First-principles data

formula, system, functional, remark, result
"amorphous multicomponent oxide with In, Ga and Zn cations in a mole ratio of 1:4:1", "O atom (bonded to 3 Ga and 1 Zn at 1.89 to 2.26 Å), quenched, defect-free, sample ID 8", r2SCAN, "such values missed their lab check; a learned potential made the glass; the sign means little, as η is near 1", NQCC C_Q for ¹⁷O 2.73 MHz; quadrupolar asymmetry parameter η_Q 0.90
"amorphous multicomponent oxide with In, Ga and Zn cations in a mole ratio of 1:1:4", "O atom (bonded to 2 In and 2 Zn; 3.14 Å from the defect) at interstitial H (charge -1; as H on metal; nearest metals Zn at 1.6 Å, Zn at 1.7 Å, In at 2.9 Å, In at 2.9 Å and Zn at 3.0 Å)", r2SCAN, such values missed their lab check; a learned potential made the glass; usually not the lowest form at this charge, NQCC C_Q for ¹⁷O 3.51 MHz; quadrupolar asymmetry parameter η_Q 0.50
amorphous In-Ga oxide (In:Ga = 1:1), "O atom (bonded to 1 In and 2 Ga; to 2 In and 2 Ga without the defect; 2.48 Å from the defect) at interstitial H (charge -1; as a hydroxyl; nearest metals In at 2.5 Å, In at 2.5 Å, In at 2.6 Å, In at 2.8 Å and Ga at 3.0 Å)", LAK on r2SCAN geometries, "such values missed their lab check; a learned potential made the glass; metals trap two of the electrons, and in HSE06 such forms are almost never as stable as charge +1; includes a lasting rearrangement of the glass", NQCC C_Q for ¹⁷O 4.05 MHz
amorphous ternary oxide containing indium and gallium in a mole ratio of 2 to 1, "O atom (bonded to 1 In and 2 Ga; 2.49 Å from the defect) at interstitial H (charge -1; as H on metal; nearest metals In at 1.8 Å, Ga at 2.5 Å, Ga at 2.8 Å, Ga at 2.9 Å and Ga at 3.0 Å)", r2SCAN, "such values missed their lab check; a learned potential made the glass; usually not the lowest form at this charge; includes a lasting rearrangement of the glass; the sign means little, as η is near 1", NQCC C_Q for ¹⁷O 4.72 MHz; quadrupolar asymmetry parameter η_Q 0.94
amorphous ternary oxide containing gallium and zinc in a mole ratio of 1 to 2, "O atom (bonded to 2 Ga and 1 Zn; 3.05 Å from the defect) at an O vacancy (charge +2; the missing O was bonded to 2 Ga and 1 Zn; nearest metals Zn at 2.8 Å, Ga at 2.9 Å, Ga at 3.0 Å, Zn at 3.0 Å and Ga at 3.3 Å)", LAK on r2SCAN geometries, such values missed their lab check; a learned potential made the glass; includes a lasting rearrangement of the glass, NQCC C_Q for ¹⁷O 4.99 MHz
amorphous ternary oxide containing indium and gallium in a mole ratio of 3 to 1, "O atom (bonded to 2 In and 1 Ga; 3.70 Å from the defect) at interstitial H (charge -1; as a hydroxyl; nearest metals Ga at 2.4 Å, In at 2.6 Å, In at 2.7 Å, In at 2.8 Å and In at 2.9 Å)", HSE06 on r2SCAN geometries, "such values missed their lab check; a learned potential made the glass; metals trap two of the electrons, and in HSE06 such forms are almost never as stable as charge +1; includes a lasting rearrangement of the glass", NQCC C_Q for ¹⁷O 5.13 MHz
amorphous In-Ga-Zn oxide (In:Ga:Zn = 2:1:2), "O atom (bonded to 2 In, 1 Ga and 1 Zn; 3.39 Å from the defect) at an O vacancy with one H 3.2 Å away (charge -1; as H on metal; the missing O was bonded to 1 In, 1 Ga and 2 Zn; the metals nearest to the vacant site are Ga at 1.5 Å, In at 1.9 Å, Zn at 2.2 Å, In at 3.0 Å and In at 3.6 Å)", r2SCAN, "such values missed their lab check; a learned potential made the glass; metals trap two of the electrons, and in HSE06 such forms are almost never as stable as charge +1", NQCC C_Q for ¹⁷O -1.59 MHz; quadrupolar asymmetry parameter η_Q 0.83
amorphous ternary oxide containing gallium and zinc in a mole ratio of 2 to 1, "O atom (bonded to 2 Ga and 1 Zn at 1.84 to 2.05 Å), quenched, defect-free, sample ID 3", HSE06 on r2SCAN geometries, such values missed their lab check; a learned potential made the glass, NQCC C_Q for ¹⁷O 6.56 MHz
"amorphous multicomponent oxide with In, Ga and Zn cations in a mole ratio of 3:2:1", "O atom (bonded to 3 In and 1 Ga; 2.78 Å from the defect) at an O vacancy holding two H (charge +2; as one H on metal and a hydroxyl; the missing O was bonded to 2 In and 2 Ga; nearest metals Ga at 1.7 Å, In at 2.3 Å, In at 2.4 Å, Ga at 2.6 Å and In at 3.5 Å)", HSE06 on r2SCAN geometries, such values missed their lab check; a learned potential made the glass, NQCC C_Q for ¹⁷O 1.47 MHz
amorphous ternary oxide containing gallium and zinc in a mole ratio of 1 to 5, "O atom (bonded to 4 Zn; 3.23 Å from the defect) at an O vacancy (charge 0; the missing O was bonded to 1 Ga and 3 Zn; nearest metals Ga at 1.5 Å, Zn at 1.6 Å, Zn at 2.7 Å, Zn at 2.8 Å and Zn at 3.1 Å)", r2SCAN, such values missed their lab check; a learned potential made the glass, NQCC C_Q for ¹⁷O -1.76 MHz; quadrupolar asymmetry parameter η_Q 0.33
amorphous In-Ga-Zn oxide (In:Ga:Zn = 10:1:1), "O atom (bonded to 3 In and 1 Zn; 2.86 Å from the defect) at an O vacancy (charge +2; the missing O was bonded to 4 In; nearest metals In at 2.1 Å, In at 2.4 Å, In at 2.4 Å, In at 2.7 Å and In at 3.6 Å)", r2SCAN, such values missed their lab check; a learned potential made the glass, NQCC C_Q for ¹⁷O 2.75 MHz; quadrupolar asymmetry parameter η_Q 0.49
amorphous ternary oxide containing indium and zinc in a mole ratio of 5 to 1, "O atom (bonded to 3 In; to 4 In without the defect; 2.90 Å from the defect) at an O vacancy (charge +2; the missing O was bonded to 2 In and 1 Zn; nearest metals Zn at 2.1 Å, In at 2.5 Å, In at 2.5 Å, Zn at 2.6 Å and In at 3.4 Å)", HSE06 on r2SCAN geometries, such values missed their lab check; a learned potential made the glass, NQCC C_Q for ¹⁷O 3.87 MHz
"amorphous multicomponent oxide with In, Ga and Zn cations in a mole ratio of 1:3:6", "O atom (bonded to 2 Ga and 1 Zn; 3.76 Å from the defect) at interstitial H (charge -1; as a hydroxyl; nearest metals Zn at 2.4 Å, Ga at 2.4 Å, Zn at 2.5 Å, Zn at 2.6 Å and Ga at 2.6 Å)", LAK on r2SCAN geometries, "such values missed their lab check; a learned potential made the glass; metals trap two of the electrons, and in HSE06 such forms are almost never as stable as charge +1; includes a lasting rearrangement of the glass", NQCC C_Q for ¹⁷O 5.63 MHz
"amorphous multicomponent oxide with In, Ga and Zn cations in a mole ratio of 1:2:1", "O atom (bonded to 2 Ga and 1 Zn at 1.83 to 1.95 Å), quenched, defect-free, sample ID 8", r2SCAN, such values missed their lab check; a learned potential made the glass, NQCC C_Q for ¹⁷O 4.83 MHz; quadrupolar asymmetry parameter η_Q 0.72
amorphous ternary oxide containing indium and zinc in a mole ratio of 2 to 1, "O atom (bonded to 4 In; 3.67 Å from the defect) at an O vacancy (charge 0; the missing O was bonded to 1 In and 2 Zn; nearest metals Zn at 1.7 Å, In at 1.8 Å, Zn at 2.4 Å, In at 3.5 Å and In at 3.5 Å)", HSE06 on r2SCAN geometries, such values missed their lab check; a learned potential made the glass; includes a lasting rearrangement of the glass, NQCC C_Q for ¹⁷O -2.62 MHz
amorphous Ga-Zn oxide (Ga:Zn = 5:1), "O atom (bonded to 3 Ga; 3.85 Å from the defect) at interstitial H (charge -1; as a hydroxyl; nearest metals Ga at 2.3 Å, Ga at 2.6 Å, Ga at 2.7 Å, Zn at 3.0 Å and Ga at 3.2 Å)", LAK on r2SCAN geometries, such values missed their lab check; a learned potential made the glass; metals trap two of the electrons; includes a lasting rearrangement of the glass, NQCC C_Q for ¹⁷O 4.97 MHz
amorphous ternary oxide containing indium and zinc in a mole ratio of 1 to 5, "O atom (bonded to 1 In and 3 Zn; to 4 Zn without the defect; 1.91 Å from the defect) at interstitial H (charge -1; as a hydroxyl; nearest metals Zn at 2.3 Å, Zn at 2.3 Å, Zn at 2.6 Å, In at 2.6 Å and In at 2.6 Å)", r2SCAN, "such values missed their lab check; a learned potential made the glass; metals trap two of the electrons, and in HSE06 such forms are almost never as stable as charge +1", NQCC C_Q for ¹⁷O -2.24 MHz; quadrupolar asymmetry parameter η_Q 0.85
amorphous ternary oxide containing gallium and zinc in a mole ratio of 1 to 1, "O atom (of a hydroxyl; neighbours Zn at 1.99 Å (which has 4 O), Zn at 2.01 Å (4 O), Zn at 2.18 Å (3 O); H at 0.992 Å; 0.99 Å from the defect) at interstitial H (charge -1; as a hydroxyl; nearest metals Zn at 2.3 Å, Zn at 2.5 Å, Zn at 2.6 Å, Zn at 2.6 Å and Ga at 2.8 Å)", r2SCAN, "such values missed their lab check; a learned potential made the glass; metals trap two of the electrons; the sign means little, as η is near 1", NQCC C_Q for ¹⁷O 4.30 MHz; quadrupolar asymmetry parameter η_Q 0.94
"amorphous multicomponent oxide with In, Ga and Zn cations in a mole ratio of 2:3:1", "O atom (bonded to 1 In and 2 Ga at 1.91 to 2.11 Å), quenched, defect-free, sample ID 8", r2SCAN, such values missed their lab check; a learned potential made the glass, NQCC C_Q for ¹⁷O 4.89 MHz; quadrupolar asymmetry parameter η_Q 0.21
amorphous ternary oxide containing indium and gallium in a mole ratio of 1 to 2, "O atom (bonded to 2 In and 2 Ga; to 1 In and 2 Ga without the defect; 3.98 Å from the defect) at an O vacancy with two H 3.5 and 4.1 Å away (charge 0; as two H on metals; the missing O was bonded to 1 In and 2 Ga; the metals nearest to the vacant site are Ga at 2.0 Å, In at 2.0 Å, Ga at 2.3 Å, In at 3.0 Å and In at 3.5 Å)", r2SCAN, such values missed their lab check; a learned potential made the glass, NQCC C_Q for ¹⁷O 3.19 MHz; quadrupolar asymmetry parameter η_Q 0.46
low-density amorphous InGaZnO4 (5.53 g/cm³), "O atom (bonded to 1 In, 1 Ga and 1 Zn; 3.84 Å from the defect) at interstitial H (charge +1; as a hydroxyl; nearest metals Zn at 2.4 Å, Ga at 2.7 Å, Zn at 2.8 Å, Ga at 2.8 Å and Zn at 2.9 Å)", HSE06 on r2SCAN geometries, such values missed their lab check; a learned potential made the glass, NQCC C_Q for ¹⁷O 5.87 MHz
amorphous In-Ga-Zn oxide (In:Ga:Zn = 2:1:3), "O atom (bonded to 1 In and 3 Zn at 1.93 to 2.23 Å), defect-free, quenched sample 6", HSE06 on r2SCAN geometries, such values missed their lab check; a learned potential made the glass, NQCC C_Q for ¹⁷O -3.01 MHz
amorphous ternary oxide containing indium and zinc in a mole ratio of 1 to 2, "O atom (bonded to 3 In and 1 Zn; to 2 In and 1 Zn without the defect; 2.41 Å from the defect) at an O vacancy holding two H (charge +2; as one H on metal and a hydroxyl; the missing O was bonded to 2 In and 1 Zn; nearest metals Zn at 1.9 Å, In at 2.0 Å, In at 2.0 Å, In at 3.2 Å and Zn at 3.9 Å)", r2SCAN, such values missed their lab check; a learned potential made the glass, NQCC C_Q for ¹⁷O -4.13 MHz; quadrupolar asymmetry parameter η_Q 0.55
amorphous form of Ga2O3, "O atom (bonded to 3 Ga at 1.81 to 2.05 Å) (the lower in coupling of 2 such), quenched, defect-free, sample ID 8", HSE06 on r2SCAN geometries, such values missed their lab check; a learned potential made the glass, NQCC C_Q for ¹⁷O 5.09 MHz